Calculated properties

crystal	case	method	result
AlMe adsorbed on bare Cu(111)	adsorbed as the whole molecule, 1.14 per square nanometre	r2SCAN+rVV10	shortest Al_ads–Cu_surf bond distance 2.40 Å; maximum adsorption-induced Al–C bond length change -0.041 Å; maximum adsorption-induced C–H bond length change -0.004 Å
Al(CH3)2 adsorbate on the aluminum-terminated (001) face of θ-CuAl2	-	rev-vdW-DF2	smallest bond length between Al of the adsorbate and Cu of the surface 2.51 Å; shortest bond from adsorbate Al to surface Al 2.63 Å; smallest bond length between C of the adsorbate and Al of the surface 2.24 Å; longest aluminum-carbon bond length in the adsorbate 2.15 Å; longest carbon-hydrogen bond length in the adsorbate 1.11 Å